Q: What does DFT-HSE06 give for BaHfS4Sr (#11)?
A: The calculated band gap is 3.44 eV.

Q: What does TPSSh give for silver(I) cyanide (#160) (-1% biaxial strain in the (11-20) plane)?
A: The calculated band gap is 4.18 eV.

Q: What does DFT (LDA) give for AsPdRh (#129)?
A: The calculated band gap is 0.00 eV.

Task: estimate the DFT-r2SCAN result for Al5Re3 (#65).
Answer: calculated band gap 0.00 eV

Task: estimate the DFT-PBEsol result for Ge3Sc4Si5 (#8).
Answer: calculated band gap 0.00 eV

Q: What does LAK give for Al3Pt2 (#164) (+2.25% shear strain between [0001] and [1-100])?
A: The calculated band gap is 0.00 eV.

Q: What does vdW-DF2 give for L12 Cu3Pd?
A: The calculated band gap is 0.00 eV.
Experimentally, Cu3Pd (Fm-3m) has a band gap of 0 eV (a metal, no gap).

Task: estimate the DFT-r2SCAN result for Bi2HfO6Sr (#146).
Answer: calculated band gap 3.47 eV